We ran harmonic transition-state theory on r2SCAN+rVV10//rev-vdW-DF2 on the reaction MoHCp(CO)3* → MoCp(CO)3* + H* on Mo(110) precovered with 11.4 O per nm² (1.75 nm² cell) (remark: the same calculation in rev-vdW-DF2 missed its lab check on clean surfaces' barriers; a bond is so stretched that an adsorbate may be little more than its pieces; it may split as it lands; the layer has a lower arrangement that the search missed; may be too fast, as any rise to the separated fragments isn't counted) and found that its log10 of the forward rate constant in s⁻¹ (200 °C) is 5.9, its log10 of the forward rate constant in s⁻¹ (300 °C) is 7.2 and its log10 of the forward rate constant in s⁻¹ (400 °C) is 8.0. We ran harmonic transition-state theory on r2SCAN+rVV10//rev-vdW-DF2 on the reaction of adsorbed Al(CH₃)₂ with adsorbed ZrF₄ to adsorbed Al(CH₃)₂F and adsorbed ZrF₃ on Al-terminated D0₂₃-ZrAl₃(110) (remark: the same calculation in rev-vdW-DF2 missed its lab check on barriers; the saddle has no imaginary mode on a rigid slab) and found that its log10 of the forward rate constant in s⁻¹ (200 °C, per site at unit coverages) is 5.1, its log10 of the forward rate constant in s⁻¹ (300 °C, per site at unit coverages) is 6.5, its log10 of the forward rate constant in s⁻¹ (400 °C, per site at unit coverages) is 7.5 and its log10 of the backward rate constant in s⁻¹ (300 °C, per site at unit coverages) is 10.2. We ran harmonic transition-state theory on r2SCAN+rVV10//rev-vdW-DF2 on the decomposition of CH₃CHCHC* into CH₂CHCHC* and H* over Si/Ti-terminated TiSi₂(131) in the C54 phase (lattice constants ordered a < b < c) (remark: the same calculation in rev-vdW-DF2 missed its lab check on barriers) and found that its log10 of the forward rate constant in s⁻¹ (200 °C) is 6.9, its log10 of the forward rate constant in s⁻¹ (300 °C) is 8.0, its log10 of the forward rate constant in s⁻¹ (400 °C) is 8.7 and its log10 of the backward rate constant in s⁻¹ (300 °C, per site at unit coverages) is 8.7. We ran harmonic transition-state theory on RPBE//rev-vdW-DF2 on the reaction Ir(CH2CHCH2)(CO)3* + O* → Ir(CH2CHCH)(CO)3* + OH* on Ir(111) precovered with 7.4 O per nm² (1.61 nm² cell) (remark: a ligand is bound by another atom than usual; an adsorbed state may be short-lived; the barrier may be far too high, as the path may not begin at the reactant's lowest pose; may be too fast, as any rise to the separated fragments isn't counted) and found that its log10 of the forward rate constant in s⁻¹ (200 °C, per site at unit coverages) is -4.3, its log10 of the forward rate constant in s⁻¹ (300 °C, per site at unit coverages) is -1.1 and its log10 of the forward rate constant in s⁻¹ (400 °C, per site at unit coverages) is 1.1. We ran harmonic transition-state theory on rev-vdW-DF2 on the dissociation of adsorbed Ru(OH) into adsorbed Ru and adsorbed OH on the mixed Al/Ru-terminated RuAl(110) surface (remark: this method missed its lab check on barriers) and found that its log10 of the forward rate constant in s⁻¹ (200 °C) is 5.9, its log10 of the forward rate constant in s⁻¹ (300 °C) is 6.9, its log10 of the forward rate constant in s⁻¹ (400 °C) is 7.6 and its log10 of the backward rate constant in s⁻¹ (300 °C, per site at unit coverages) is 8.4. When (CH₃)₂NNH₂(ads) → CH₃N(CH₂)NH₂(ads) + H(ads) on Ru(0001) at a CO precoverage of 9.8 nm⁻² (1.02 nm² cell) is calculated with harmonic transition-state theory on rev-vdW-DF2 (remark: this method missed its lab check on clean surfaces' barriers; the layer rearranges into a higher form than its reference, and a lower one may exist; may be too fast, as any rise to the separated fragments isn't counted), the log10 of the forward rate constant in s⁻¹ (200 °C) is 7.6, the log10 of the forward rate constant in s⁻¹ (300 °C) is 8.5 and the log10 of the forward rate constant in s⁻¹ (400 °C) is 9.2. When the reaction Rh(cod)(Cp)* + O* → Rh(cyclo[CH2CH2CHCHCH2CHCHCH])(Cp)* + OH* on Rh(211) precovered with 7.9 O per nm² (1.78 nm² cell, cod: 1,5-cyclooctadiene) is calculated with harmonic transition-state theory on r2SCAN+rVV10//rev-vdW-DF2 (remark: the same calculation in rev-vdW-DF2 missed its lab check on clean surfaces' barriers; the surface itself rearranges; the layer rearranges into a higher form than its reference, and a lower one may exist; an adsorbate's ring lies on the surface, and has nearly left its metal; the barrier may be too high, as the path starts above the reactants' lowest state; the slab's lower magnetic state isn't used; may be too fast, as any rise to the separated fragments isn't counted), the log10 of the forward rate constant in s⁻¹ (200 °C, per site at unit coverages) is -2.1, the log10 of the forward rate constant in s⁻¹ (300 °C, per site at unit coverages) is 1.0 and the log10 of the forward rate constant in s⁻¹ (400 °C, per site at unit coverages) is 3.1. We ran harmonic transition-state theory on RPBE//rev-vdW-DF2 on the reaction Mo((CH3)3CN)2(N(CH3)2)2* + H* → Mo((CH3)3CN)2(N(CH3)2)* + HN(CH3)2* on Si-terminated tetragonal MoSi2(112) precovered with 4.8 H per nm² (1.65 nm² cell) (remark: the surface itself rearranges; may be too fast, as any rise to the separated fragments isn't counted) and found that its log10 of the forward rate constant in s⁻¹ (200 °C, per site at unit coverages) is 4.8, its log10 of the forward rate constant in s⁻¹ (300 °C, per site at unit coverages) is 6.4 and its log10 of the forward rate constant in s⁻¹ (400 °C, per site at unit coverages) is 7.6.